We ran PBEsol, with faces that a learned potential relaxed and DFT didn't on LiCu2PSe4 [I-4] and found that its E_f (5 nm NP, from slabs relaxed by MLIP, not DFT) is -0.252 eV per atom.
When Ba3O5Si [I4/mcm] (face: (0 0 1)) is calculated with r2SCAN, with faces that a learned potential relaxed and DFT didn't, the E_f (5 nm NP, from slabs relaxed by MLIP, not DFT) is -3.030 eV per atom.
When Cu2O5Y2 [Pna2_1] is calculated with r2SCAN+U, with faces that a learned potential relaxed and DFT didn't, the E_f (5 nm NP, from slabs relaxed by MLIP, not DFT) is -2.410 eV per atom.
When CsMnSe2 [C2/c] is calculated with r2SCAN+rVV10, with faces that a learned potential relaxed and DFT didn't, the E_f (5 nm NP, from slabs relaxed by MLIP, not DFT) is -1.004 eV per atom.
When Ge2Sc3Te [Pmmn] is calculated with r2SCAN+rVV10, with faces that a learned potential relaxed and DFT didn't, the E_f (5 nm NP, from slabs relaxed by MLIP, not DFT) is -0.936 eV per atom.
When TiO2-II [Pbcn] is calculated with r2SCAN, with faces that a learned potential relaxed and DFT didn't, the E_f (5 nm NP, from slabs relaxed by MLIP, not DFT) is -3.212 eV per atom.
We ran r2SCAN, with faces that a learned potential relaxed and DFT didn't on Hf7O16Te [P2_1] (face: (1 1 -4)) and found that its E_f (5 nm NP, from slabs relaxed by MLIP, not DFT) is -3.335 eV per atom.
We ran r2SCAN, with faces that a learned potential relaxed and DFT didn't on Cs8Ir7LaO24 [R-3m] and found that its E_f (5 nm NP, from slabs relaxed by MLIP, not DFT) is -1.290 eV per atom.
When BiHfTa2 [P4/nmm] is calculated with r2SCAN+rVV10, with faces that a learned potential relaxed and DFT didn't, the E_f (5 nm NP, from slabs relaxed by MLIP, not DFT) is 0.128 eV per atom.
We ran r2SCAN, with faces that a learned potential relaxed and DFT didn't on NaP [P2_12_12_1] and found that its E_f (5 nm NP, from slabs relaxed by MLIP, not DFT) is -0.434 eV per atom.
When La3Co4Si2B2Br [I-4m2] is calculated with r2SCAN, with faces that a learned potential relaxed and DFT didn't, the E_f (5 nm NP, from slabs relaxed by MLIP, not DFT) is -0.536 eV per atom.
When monoclinic NiP2 [C2/c] is calculated with r2SCAN, with faces that a learned potential relaxed and DFT didn't, the E_f (5 nm NP, from slabs relaxed by MLIP, not DFT) is -0.222 eV per atom.
When Ca4IrSn12 [Im-3m] (face: (1 0 0)) is calculated with r2SCAN, with faces that a learned potential relaxed and DFT didn't, the E_f (5 nm NP, from slabs relaxed by MLIP, not DFT) is -0.200 eV per atom.
When CaNb4O11 [P6_322] is calculated with r2SCAN, with faces that a learned potential relaxed and DFT didn't, the E_f (5 nm NP, from slabs relaxed by MLIP, not DFT) is -2.913 eV per atom.
When O4SnZr [P2/c] is calculated with r2SCAN, with faces that a learned potential relaxed and DFT didn't, the E_f (5 nm NP, from slabs relaxed by MLIP, not DFT) is -2.610 eV per atom.
When LaNiO3 [Pbcm] is calculated with r2SCAN, with faces that a learned potential relaxed and DFT didn't, the E_f (5 nm NP, from slabs relaxed by MLIP, not DFT) is -2.236 eV per atom.